{"compound": "(31-1)-oriented Ce2Ta2C3 surface", "space_group": "C2/m, #12", "method": "GGA-PBEsol", "surface energy γ [J/m²]": 1.64}
{"compound": "Zn2Mo3O8", "space_group": "P63mc", "method": "r²SCAN+U", "E_f [eV/atom]": -1.85}
{"compound": "KNa2CuGe3Si", "space_group": "Pmn2_1, #31", "method": "r²SCAN", "volume [Å^3/atom]": 24.2}
{"compound": "Ta7PtB8", "space_group": "Pmmn, #59", "method": "r²SCAN", "shear modulus [GPa]": 204, "Young's modulus [GPa]": 500}
{"compound": "Na3HgRu4O12", "space_group": "R3, #146", "method": "r²SCAN", "remark": "the magnetic order is undecided", "magnetization M [μ_B/atom]": 0.02}
{"compound": "Ba3Si2Te2", "space_group": "P2/c, #13", "system": "neutral tellurium vacancy", "method": "r²SCAN+rVV10", "M_tot(with vacancy) − M_tot(pristine) [μ_B]": 0.02}
{"compound": "FeIn2", "space_group": "P4/mmm", "method": "r²SCAN", "largest site-resolved magnetic moment [μ_B]": 2.74, "saturation magnetic polarisation Js [T]": 0.00, "absolute value of the spin polarization at EF [%]": 0.00, "E(lowest non-FM order) − E(FM) [meV per magnetic atom]": -65.1}
{"compound": "MgGaS2Cl", "space_group": "P321, #150", "method": "HSE", "calculated minimum direct band gap [eV]": 2.70}